First-principles data

Calculations on B6GdMn2 (Immm) with PBEsol, quasi-harmonic to first order yield a mean linear thermal expansion at 300 K by PBEsol of 5.5 10⁻⁶/K, a mean linear thermal expansion from 300 to 1000 K by PBEsol of 7.4 10⁻⁶/K, a mean Grüneisen parameter at 300 K by PBEsol of 1.23 and a thermal pressure coefficient at 300 K by PBEsol of 3.77 MPa/K.